PBEsol predicts that Co at the Σ = 17 (410)[001] symmetric tilt boundary in face-centered cubic Cu (substitutional at Cu site, 3.79 solute atoms/nm²) has a m_Co, magnetic moment of the Co solute of 1.66 μ_B.
transition-state theory on PBEsol predicts that a single Sn adatom at a B step (with a triangular microfacet) of Ru(0001) (remark: the same calculation in r2SCAN+rVV10 missed its lab check on barriers) has a hopping rate per path for step descent at 25 °C of 230 s⁻¹, a hopping rate per path for step descent at 100 °C of 20000 s⁻¹, a hopping rate per path for step descent at 250 °C of 3.2e+06 s⁻¹ and a hopping rate per path for step descent at 400 °C of 5.2e+07 s⁻¹.
rev-vdW-DF2//r2SCAN+rVV10 predicts that the etch step *HfF2 + HF(g) → *HfF2-F + H (on 1 O), where F is shared with Hf (HF splitting its H-F bond; once the site has reacted with 2 HF) on uncovered monoclinic HfO₂ (001) (simulation cell with a 1.06 nm² cross-section parallel to the surface) (remark: not checked against measurements; a barrierless path may exist; a higher saddle may lie on the way; a lower path may exist; the product is barely a minimum; the saddle covers only a later part of the step; the saddle covers only part of the step; the saddle may be that of another motion; the surface is metastable, as it has a lower form) has a reverse activation energy of 0.01 eV.
r2SCAN predicts that B_Be–B_Be in wurtzite beryllium oxide (charge -2, atom: B with 2 O at 1.44 to 1.60 Å, 1 B at 1.53 Å and 1 Be at 2.09 Å, part of the defect) (remark: leaves out electrons in basins with no nucleus) has a QTAIM atomic charge of B in the ground state of 1.07 e.
optB86b-vdW predicts that a two-layer ZrSSe on ZrS₂ heterostructure in the AbC CaB stacking, with S-Zr-Se sequence from the bottom in the top layer (anion positions in capital letters, lowest plane first, strained to remove the lattice mismatch) (remark: not checked against measurements; sensitive to the choice of valence shells) has a total energy relative to the AbC AbC-stacked bilayer of 75.83 meV per unit cell and a vertical separation between the closest atomic planes of neighboring layers of 3.449 Å.
optB88-vdW//rev-vdW-DF2 predicts that the reaction SiH3CH3* → CH3* + SiH3* on Si-terminated PtSi(011) (axes b < a < c) precovered with 3.8 CH2CHCH2 per nm² (1.58 nm² cell) (remark: the same calculation in rev-vdW-DF2 missed its lab check on clean surfaces' barriers; the barrier may be too high, as the path starts above the reactants' lowest state) has an activation barrier relative to the adsorbed reactant of 2.23 eV, an activation barrier for the back reaction starting from separately adsorbed products of 2.95 eV, an Ea,app (from the gas-phase reactant) of 1.74 eV and a TS energy shift, covered minus clean surface, gas-referenced of 0.79 eV.
r2SCAN ΔSCF gives a Mo atom (bonded to 1 N at 1.90 Å and 10 Mo at 2.59 to 3.36 Å; bonded to the added N; in the electrode's outer plane) at N on O's site (1.7 Å into the monoclinic HfO2(010) from the electrode's outer plane) in a stack of Mo(110)/m-HfO₂(010)/Mo(110) MIM structure with 5.6 added oxygen atoms per nm² (remark: atoms' shifts narrowly missed their lab check; one small model of the interface) a Mo 3d core-level shift relative to the same atom in the defect-free structure of 0.10 eV.
transition-state theory on HSE06-D3(BJ)//r2SCAN+rVV10 predicts that the reaction Co(CO)3(NO) → Co(CO)2(NO)* + CO (neutral ligand's displacement) on (0001) surface of β-Si₃N₄ covered by 6.0 NH₂ and 6.0 NH per nm² (cell cross-section 1.50 nm² parallel to the surface) (remark: not checked against measurements; a higher saddle may lie on the way; its electronic state is in doubt) has a log10 of the rate coefficient in s⁻¹ for crossing the barrier out of the adsorbed state at 300 °C of 3.9 and a log10 of the rate coefficient in s⁻¹ for crossing the barrier out of the adsorbed state at 400 °C of 5.2.